DFT results

free-standing (100) slab of monoclinic (P21/c) HfO2 with 6 cation layers, surface loading of 2 NH3 for every 27 Å² of each face by r2SCAN+rVV10 (remark: the same calculation in HSE06 missed its lab check; sensitive to the arrangement of H; the k-mesh can miss a band edge) => depth of the bulk valence band maximum below the average of the two surface vacuum levels 4.44 eV
substrate-free ZrO2 film 8 cation layers thick, cut parallel to the (100) plane of the tetragonal P42/nmc crystal, 1 O removed from each face of the 37 Å² slab cell with 2 F added for each one, indexed using cell edges of 3.6, 3.6 and 5.2 Å by one-shot HSE06 on r2SCAN+rVV10 orbitals and geometries (remark: not checked against measurements; it may have no barrier to the lower form; only metastable; the k-mesh can miss a band edge) => E_vac − E_VBM averaged over both surfaces 8.93 eV, χ (mean of both faces) 3.13 eV, computed band gap E_g (counting any surface states) 5.80 eV
a free-standing (010) film of 6 cation layers cut from polar orthorhombic (Pca21) Hf0.5Zr0.5O2, polar axis c, Hf and Zr in alternate planes, with 2 × (O replaced by NH) on each face per 27 Å² cell by r2SCAN+rVV10 (remark: the same calculation in HSE06 missed its lab check; sensitive to the arrangement of H; the k-mesh can miss a band edge) => depth of the bulk valence band maximum below the average of the two surface vacuum levels 6.21 eV